When a NaCl-type MgO–CaO superlattice with (110) orientation (2 and 2 cation planes in turn, stress-free, space group Pmmn, pseudocubic axes a ≤ b, single domain at 0 K and fixed strain) is calculated with DFT-LDA (remark: not checked against measurements; r2SCAN+rVV10 misses the rise in permittivity seen in real (Be,Mg)O films), the out-of-plane εr between E = ±1 MV/cm is 12.1, the out-of-plane ΔP at E = 1 MV/cm is 0.98 μC cm⁻² and the energy storage density at 1 MV/cm perpendicular to the layers is 0.49 J/cm³.
When C adatom on freestanding monolayer 1T-SnS₂ is calculated with dielectric-dependent range-separated hybrid r2SCAN (remark: the same atoms are lower as another defect; such values missed their lab check), the (+2/+1) CTL above the VBM is 1.09 eV, the (+2/+1) CTL below the CBM is 2.49 eV, the ε(+2/+1) vs. vacuum is -6.94 eV, the (+1/0) CTL above the VBM is 2.02 eV, the (+1/0) CTL below the CBM is 1.56 eV and the ε(+1/0) vs. vacuum is -6.00 eV.
We ran HSE06 + Boltzmann transport with a constant mean free path on antiperovskite Sc₃InC (structure optimized with r2SCAN) (remark: the same calculation in r2SCAN missed its lab check; its Fermi surface is small, so slight doping could change this greatly) and found that its 1/(e·abs(mean RH)) at 295 K is 0.0381 ×10²² cm⁻³ and its Hall mobility at 295 K divided by the mean free path in nm is 7.45 cm² V⁻¹ s⁻¹.
When an unsupported 8-cation-layer Hf₀.₅Zr₀.₅O₂ (001) slab cleaved from the tetragonal P42/nmc phase (indexed on a 3.6 × 3.6 × 5.2 Å cell, Hf and Zr in alternate planes, in-plane lattice relaxed, with areas as cut, bare) is calculated with r2SCAN+rVV10 (remark: this method missed its lab check; the film left that phase as it relaxed, and what it became depends on the search), the relative change in interlayer spacing from the bulk value for cation layers 1 and 2 (layer 1 at the surface, mean of the two faces) is -5.1 %, the relative change in interlayer spacing from the bulk value for cation layers 2 and 3 (layer 1 at the surface, mean of the two faces) is 5.4 %, the relative change in interlayer spacing from the bulk value for cation layers 3 and 4 (layer 1 at the surface, mean of the two faces) is -5.8 % and the relative change in interlayer spacing from the bulk value for cation layers 4 and 5 (layer 1 at the surface, mean of the two faces) is 5.0 %.
We ran PBEsol on rescaled r2SCAN geometries on a free-standing (110) slab, 0.64 nm thick, of IrAl (#221) (slab of 3 atomic layers, ordered F adlayer (7.9 atoms/nm²) on the top surface) and found that its DOS at EF per conductor atom is 0.476 states/(eV atom).
When F on O's site in amorphous In-Ga-Zn oxide (In:Ga:Zn = 1:3:6) (at an O site originally bonded to Ga at 1.79 Å, Zn at 1.90 Å, Zn at 2.00 Å, Fermi level at the conduction band minimum, against ½F2 and ½O2) is calculated with HISS (remark: a learned potential made the glass; not checked against measurements; one site in one model; a lower form of another sort isn't counted), the energy required to form the defect in charge state +1 is 0.07 eV.
We ran LAK + Landauer transport on the asymmetric 51.7° grain boundary (6 -8 5)/(2 0 -1) (Σ25) in fluorite NiSi2 (remark: the same calculation in r2SCAN missed its lab check on pure metals' clean boundaries) and found that its ASR (area-specific resistance) is 3.44 fΩ m², its mean reflection coefficient for electrons arriving from the (6 8̄ 5) grain is 65.7 %, its mean reflection coefficient for electrons arriving from the (2 0 1̄) grain is 63.6 % and its Landauer conductance per unit area is 0.1876 ×10¹⁵ S/m².
When an adsorbed layer of hydrogen atoms on the Si termination of TiSi(210) (lattice constants a > c > b) (surface cell area 0.97 nm²) is calculated with rev-vdW-DF2, the work function at an adsorbate density of 23.6 nm⁻² is 4.60 eV and the Δq_Bader per adsorbate (mean, negative for electron gain) at 23.6 nm⁻² is -0.56 e.
When ferroelectric orthorhombic (Pca2_1) ZrO₂ with 1.56% uncompensated oxygen vacancies (per O site) (single-domain (111)-oriented film, -2% biaxial strain, Zr₃₂O₆₃ supercell, axis 1 along the long axis, axis 3 along the polarization referenced to fluorite) is calculated with r2SCAN meta-GGA (remark: not checked against measurements), the stiffness tensor element c11 is 405 GPa, the stiffness tensor element c22 is 394 GPa, the stiffness tensor element c33 is 362 GPa, the stiffness tensor element c23 is 129 GPa, the stiffness tensor element c13 is 126 GPa and the stiffness tensor element c12 is 169 GPa.
We ran DFT (PBEsol) on the Mo–vacancy pair (v_Ru–Mo_Ru) in hcp Ru (#194) (ground-state configuration along the migration path) (remark: a rival form or path lies close; this method missed its lab check) and found that its relaxation volume is -2.4 Å^3.
When Al_6 cluster on the clean MgO(100) surface (lowest-lying isomer found, unreacted with the support) is calculated with r2SCAN+rVV10 (remark: this method missed its lab check; the program warned about an electronic state), the binding energy of one atom to the rest of the adsorbed cluster, relative to an isolated adatom (positive if bound) is 1.29 eV.
When the gas-phase reaction [AlMe2(OMe)]2 → 2 AlMe2(OMe) is calculated with a collision-limit estimate on ωB97M(2)//PBE0-D3(BJ) (remark: not checked against measurements), the upper bound on log10(k∞/s⁻¹) at 200 °C is -6.3, the upper bound on log10(k∞/s⁻¹) at 300 °C is -1.7 and the upper bound on log10(k∞/s⁻¹) at 400 °C is 1.5.
When the formation of AsH₃ and GaCl₂(OH)(H₂O) from H₂O and GaCl₂(AsH₂)(H₂O) in aqueous solution (1 M undissociated species in pure water, implicit solvent only) is calculated with ωB97M-V/C-PCM//B3LYP-D4 (remark: checked against only a few measurements), the reaction free energy at 25 °C is 1.1 kJ/mol.
When BaAlGe (P-6m2) (r2SCAN structure) is calculated with LAK + Boltzmann transport with a constant mean free path (remark: the same calculation in r2SCAN missed its lab check; the lattice has imaginary phonons at 295 K in one or more functionals; so anisotropic that a polycrystal's value can lie far from the mean), the ordinary RH (B ∥ a, B → 0, 295 K) is 3.50 ×10⁻¹⁰ m³/C, the ordinary weak-field Hall coefficient at 295 K with the field along the c axis (negative for electron-like carriers) is -3.09 ×10⁻¹⁰ m³/C and the ordinary Hall coefficient R0 in the weak-field limit at 295 K, averaged over directions (negative for electron-like carriers) is 1.30 ×10⁻¹⁰ m³/C.
We ran r2SCAN meta-GGA on the F–C complex (F_O–C_O) in baddeleyite-type HfO₂ (charge +2, at a 3-fold site of O, C1 symmetry, atom: the defect's C, with 1 O and 2 Hf as neighbours) and found that its ωE (stiffest axis, all other atoms clamped) is 799 cm-1, its Einstein wavenumber along the intermediate principal axis (all other atoms fixed) is 513 cm-1 and its Einstein wavenumber along the softest principal axis (all other atoms fixed) is 395 cm-1.
When Mo(CO)₂ adsorbed on N-precovered Mo(321) with 10.8 N atoms per nm² (surface cell area 1.11 nm²) is calculated with rev-vdW-DF2 (remark: this method missed its lab check on clean surfaces; the surface itself rearranges; the layer rearranges into a higher form than its reference, and a lower one may exist; the layer has a lower arrangement that the search missed; the search may have missed a lower arrangement of the layer), the ΔE_form (ref. Mo(s), CH₄(g), H₂O(g), H₂(g)) is 2.44 eV and the adsorption energy difference from the bare surface (positive if weaker) is 1.35 eV.
When P21/c ZrO₂ with 12.5% of the cations replaced by Dy, charge-balanced by O vacancies at 3.12% site concentration (fully relaxed, single Zr₂₈Dy₄O₆₂ SQS) is calculated with r2SCAN+rVV10, the cell angle beta is 98.8 ° and the volume per cation is 35.74 Å^3.
When the removal of one surface atom as ZrBr4(g) on hydroxylated monoclinic ZrO2(-111), with 4.5 bridging OH per nm², after replacing 4.5 OH per nm² by Br (1.33 nm² cell) is calculated with HSE06//r2SCAN+rVV10 (remark: not checked against measurements; an upper bound), the energy required for removal at the least strongly held site found, any ligands being taken from the surface is 5.87 eV.
When the N–Mg complex (N_O–Mg_Si) in low quartz (SiO₂) (charge +2, spin 1/2, about C1 symmetry, nucleus: Mg with 4 O at 1.82 to 2.14 Å, part of the defect, 2.88 Å from the atom with the most spin) is calculated with HSE06 hybrid DFT, the Voronoi atomic spin population ρ is 0.004 electrons, the PAW-sphere s spin population of the atom is 0.001 electrons and the p contribution to the site's PAW-sphere spin magnetisation is 0.001 electrons.
We ran transition-state theory on rev-vdW-DF2//r2SCAN+rVV10 on the reaction N-H* + Ru(EtCp)2 → N-Ru(EtCp)* + EtCpH (Ru(EtCp)2 = bis(ethylcyclopentadienyl)ruthenium) at a full inhibitor layer of methanesulfonic acid (bound by MeSO3H + NH2* → CH3SO3* + NH3; 3.4 per nm²), less one molecule per cell, on non-crystalline Si₃N₄ with 4.3 surface NH₂ and 4.3 surface NH per square nanometer (1.16 nm² slab cell, gas phase at 10 Pa) (remark: not checked against measurements; a spectator ligand has slipped on or left its metal; an unconfirmed saddle; its edge-sharing tetrahedra may be unusually reactive; one patch of a glass that a learned potential made; the separated products may be too high; the slab has a lower form; with estimated vibrations) and found that its lg(r_net / s⁻¹) per site, competing pathways excluded, T = 150 °C is -31.2, its lg(r_net / s⁻¹) per site, competing pathways excluded, T = 250 °C is -25.5 and its lg(r_net / s⁻¹) per site, competing pathways excluded, T = 350 °C is -21.6.
We ran r2SCAN ΔSCF on r2SCAN+rVV10 geometries on a surface Ni atom (bonded to 6 Al and 4 Ni, and to Al of the adsorbate; 0.2 Å below the adsorbate-free surface's top heavy atom) beside intact adsorbed Al(NMe2)3 on clean NiAl(110) slab (adsorption density 1.08 nm⁻²) (remark: its lab check passed, but had no case like this) and found that its Ni 2p3/2 XPS peak position on a Fermi-referenced binding-energy scale calibrated with one measured line is 853.11 eV, its ΔEB(Ni 2p3/2) relative to the substrate line is 0.24 eV, its initial-state contribution to the Ni 2p3/2 core-level shift relative to the substrate peak is 0.18 eV and its final-state component of the Ni 2p3/2 CLS (referenced to the substrate line) is 0.06 eV.
When the SiN(CH₃)₂* → N(CH₃)₂* + Si* step on the Si-terminated TaSi₂(101̄2) slab is calculated with optB88-vdW//rev-vdW-DF2 (remark: not checked against measurements), the surface reaction energy ΔE, each adsorbate in its own cell is -0.28 eV.
When the reaction Ti(C6H6)2(g) + Al(CH3)3(g) + 39/2 H2(g) → TiAl(s) + 15 CH4(g) is calculated with r2SCAN+rVV10//rev-vdW-DF2 (remark: this method missed its lab check, putting depositions too far uphill), the reaction energy (electronic) is -17.41 eV, the ΔG_rxn (200 °C, each gas at 1 bar) is -11.09 eV, the ΔG_rxn (300 °C, each gas at 1 bar) is -10.41 eV and the ΔG_rxn (400 °C, each gas at 1 bar) is -9.65 eV.
We ran RPBE ΔSCF on r2SCAN+rVV10 geometries on a C atom (in C8H12Pt; bonded to H and 2 C, and to Ru of the surface; C-C 1.46 to 1.47 Å, C-surface Ru 2.33 Å) of reacted Pt(MeCp)Me3 (split into C8H12Pt (on Al and Ru), CH3 (on Al and Ru) and H (on Ru)) on clean RuAl(110) slab (adsorption density 1.00 nm⁻²) (remark: its lab check passed, but had no case like this; other products may be lower) and found that its C 1s XPS peak position on a Fermi-referenced binding-energy scale calibrated with one measured line is 283.72 eV.